{"formula": "SrLaRh2N2", "sg": "P-4m2", "case": "O substituting for N, 1 in 8", "xc": "mBEEF", "remark": "doubtful: it includes the strain energy of another functional's geometry", "substitution energy [eV]": -2.2}
{"formula": "rhombohedral intermetallic Ru2Co2NiAl5", "sg": "R-3m, No. 166", "xc": "LDA", "density of states within about 0.2 eV of the Fermi level [states/eV per atom]": 0.208}